Simulation summary

Pr4NS3Cl3 (space group #186), at 300 K | r²SCAN | percentage ratio of third-order to harmonic forces under classical thermal sampling 16 | percentage contribution of four-phonon processes to the scattering of heat-carrying phonons 28 | tunnelling contribution as a percentage of thermal conductivity 40
BaZnSi3O8 (space group #2), valence-band holes | r2SCAN + spin-orbit coupling (remark: The holes are so heavy that they may hop rather than move in bands, which the calculation assumes) | Seebeck coefficient S at T = 600 K and doping concentration 1e+18 cm⁻³ 820 μV K⁻¹ | Seebeck coefficient S at T = 600 K and doping concentration 1e+19 cm⁻³ 621 μV K⁻¹ | Seebeck coefficient S at T = 600 K and doping concentration 1e+20 cm⁻³ 423 μV K⁻¹ | Seebeck coefficient S at T = 600 K and doping concentration 1e+21 cm⁻³ 225 μV K⁻¹
ScInS2 (space group R-3m) | r2SCAN + spin-orbit coupling (remark: The undoped crystal's own electrons and holes change the coefficient by 10 μV/K or more up to 10¹⁸ per cm³ at 600 K and up to 10¹⁹ at 900 K, and the second set's often at heavier doping and lower temperature too. Those values hang on the gap, and on giving electrons and holes the same relaxation time. r2SCAN usually makes a gap too narrow. HSE06 gives these bands a gap of 0.82 eV) | intrinsic conductivity per unit relaxation time (σ/τ) at T = 300 K 2e-05 ×10¹⁸ per Ω m s | intrinsic conductivity per unit relaxation time (σ/τ) at T = 600 K 0.020 ×10¹⁸ per Ω m s | intrinsic conductivity per unit relaxation time (σ/τ) at T = 900 K 0.26 ×10¹⁸ per Ω m s
La2MnTiS6 (space group #14) | r²SCAN | one-dimensional r.m.s. amplitude of vibration of lanthanum atoms at 0 K 0.040 angstrom | one-dimensional r.m.s. amplitude of vibration of manganese atoms at 0 K 0.051 angstrom | one-dimensional r.m.s. amplitude of vibration of titanium atoms at 0 K 0.050 angstrom | one-dimensional r.m.s. amplitude of vibration of sulfur atoms at 0 K 0.053 angstrom
ZnIr2S4 (space group #227) | r²SCAN | one-dimensional r.m.s. amplitude of vibration of zinc atoms at 298 K 0.088 angstrom | one-dimensional r.m.s. amplitude of vibration of iridium atoms at 298 K 0.057 angstrom | one-dimensional r.m.s. amplitude of vibration of sulfur atoms at 298 K 0.067 angstrom
Na2Mg(CO3)2 (space group #148), at 300 K | r²SCAN | phonon frequency below which 50% of the heat is carried for a grain size of 100 nm 94 cm⁻¹ | phonon frequency below which 90% of the heat is carried for a grain size of 100 nm 245 cm⁻¹
YCrIrO6 (space group P-31c) | r2SCAN+U | one-dimensional r.m.s. amplitude of vibration of yttrium atoms at 0 K 0.038 angstrom | one-dimensional r.m.s. amplitude of vibration of chromium atoms at 0 K 0.038 angstrom | one-dimensional r.m.s. amplitude of vibration of iridium atoms at 0 K 0.027 angstrom | one-dimensional r.m.s. amplitude of vibration of oxygen atoms at 0 K 0.055 angstrom
Sr2Cu2S3 (space group #12), valence-band holes | r2SCAN + spin-orbit coupling (remark: The undoped crystal's own electrons and holes change the coefficient by 10 μV/K or more up to 10¹⁸ per cm³ at 900 K, and the second set's often at heavier doping and lower temperature too. Those values hang on the gap, and on giving electrons and holes the same relaxation time. r2SCAN usually makes a gap too narrow. HSE06 gives these bands a gap of 1.84 eV) | (S²σ/τ)_max at T = 300 K subject to abs(S) ≥ 100 μV/K 15 ×10¹⁰ W/(m K² s)
CuCrSe2 (space group R3m) | r²SCAN | slope of ω(P) for the highest-energy phonon 4.5 cm-1/GPa | Gruneisen parameter of the highest phonon mode 1.27 | lowest mode Grüneisen constant from 50 cm-1 upwards 1.27 | elastic bulk modulus 82 GPa
Yb2O2(CN2) (space group #164), at 300 K | r²SCAN | phonon thermal conductivity 8.3 W/m-K | isotopically pure κ_ph 8.4 W/m-K | κ_ph with boundary scattering for 100 nm grains 5.9 W/m-K | lattice heat diffusivity 3.6 mm²/s | C_V per unit volume 2.29 MJ/(m³ K) | specific-heat-weighted anharmonic phonon linewidth in percent of frequency 1.9
Ga5O7(OH) (space group #186) | r²SCAN | total (electronic + ionic) dielectric constant 11.5
orthorhombic CaVO3 (space group Pnma) | r2SCAN+U | directionally averaged linear thermal expansion coefficient α_L at 1000 K 9.5 ×10⁻⁶ K⁻¹
Zn2V3O8 (space group C2/m) | r2SCAN+U and HSE06 | electronic part of the relative permittivity (ε_el) 5.13 | lattice contribution to the static dielectric constant 32.2 | n 2.26 | double refraction 0.431 | sub-bandgap reflectance 0.150 | high-frequency polarizability α_∞ 19.1 Å³ per formula unit
10H-ZnS | r²SCAN | electronic part of the relative permittivity (ε_el) 5.42 | lattice contribution to the static dielectric constant 3.09 | n 2.33 | double refraction 0.004 | sub-bandgap reflectance 0.159 | high-frequency polarizability α_∞ 5.57 Å³ per formula unit; vs expt.: ZnS (phase not stated): electronic permittivity 5.13; ZnS (wurtzite, P63mc): size of the birefringence 0.02; ZnS (zincblende, F-43m): refractive index 2.37 (average index)
Li3AlN2 (space group #206), at 300 K | r²SCAN | 50% quantile of the κ_L-weighted phonon frequency distribution 117 cm⁻¹ | 90% quantile of the κ_L-weighted phonon frequency distribution 309 cm⁻¹
yavapaiite-type BaGe(PO4)2, at 300 K | r²SCAN | median v_g (heat carriers, highest-κ direction) 2.7 km/s | κ-weighted median phonon lifetime for transport along the most conductive direction 1.7 ps
DyBi2O4Br (space group P4/mmm) | r²SCAN | strongest infrared line wavenumber 269 cm⁻¹ | IR intensity of the most intense mode 4480 km/mol | total integrated IR intensity 6979 km/mol | max. polar LO freq. 539 cm⁻¹
Na2Ti3O7-type Li2Ti3O7, valence-band holes | r2SCAN + spin-orbit coupling (remark: The holes are so heavy that they may hop rather than move in bands, which the calculation assumes) | Seebeck coefficient S at T = 300 K and doping concentration 1e+18 cm⁻³ 769 μV K⁻¹ | Seebeck coefficient S at T = 300 K and doping concentration 1e+19 cm⁻³ 570 μV K⁻¹ | Seebeck coefficient S at T = 300 K and doping concentration 1e+20 cm⁻³ 373 μV K⁻¹ | Seebeck coefficient S at T = 300 K and doping concentration 1e+21 cm⁻³ 182 μV K⁻¹
TlLuS2 (space group #166), electron transport | r2SCAN + spin-orbit coupling | Seebeck coefficient S at T = 600 K and doping concentration 1e+18 cm⁻³ -661 μV K⁻¹ | Seebeck coefficient S at T = 600 K and doping concentration 1e+19 cm⁻³ -463 μV K⁻¹ | Seebeck coefficient S at T = 600 K and doping concentration 1e+20 cm⁻³ -268 μV K⁻¹ | Seebeck coefficient S at T = 600 K and doping concentration 1e+21 cm⁻³ -100 μV K⁻¹
Mg2MnTaO6 (space group #1), at 300 K | r2SCAN+U | median mean free path of heat carriers 53 nm | median heat-carrier speed 3.7 km/s | median τ_ph (heat carriers) 13 ps
Ba4Mg(CN2)4F2 (space group P21/c), at 300 K | r²SCAN | lattice contribution to the thermal conductivity along a within one grain of size 100 nm 1.1 W/m-K | phonon thermal conductivity in the b direction inside one 100 nm grain 1.2 W/m-K | c-axis κ_ph within one 100 nm crystallite 1.3 W/m-K
Ca2Ni3O8 (space group #12) | r2SCAN+U | maximum phonon frequency 725 cm⁻¹ | highest zone-center longitudinal optical phonon frequency 725 cm⁻¹ | mean phonon frequency 415 cm⁻¹ | Debye temperature from the mean phonon frequency 797 K | largest phonon band gap 0 cm⁻¹ | zero-point energy 77.3 meV atom⁻¹
MgHgSe2 (space group #160) | r2SCAN+rVV10 | first moment of the normalized magnesium partial phonon density of states 243 cm⁻¹ | first moment of the normalized mercury partial phonon density of states 59 cm⁻¹ | first moment of the normalized selenium partial phonon density of states 141 cm⁻¹
YAsS4 (space group P-1) | r2SCAN+rVV10 | mean Y on-site force constant 129 N/m | mean As on-site force constant 325 N/m | mean S on-site force constant 133 N/m